DFT results

Formula & Case & Method & Restoring force on the silicon atom at t = 85.05 fs [eV/Å] & Restoring force on the silicon atom at t = 112.87 fs [eV/Å] & Restoring force on the silicon atom at t = 148.64 fs [eV/Å] \\
\hline
p(2×2) buckled-dimer model of the bare Si$_{0.5}$Ge$_{0.5}$(100) surface & recoil ejection of Si from the surface, PKA: Si with 3 Si–Ge bonds to the surface, depth from topmost atom: 0.88 Å, E$_{PKA}$ = 6.391 eV, direction: outward normal, cell: 1.22 nm², temperature: 0 K, one trajectory & r2SCAN molecular dynamics & 0.63 & 0.36 & 0.26 \\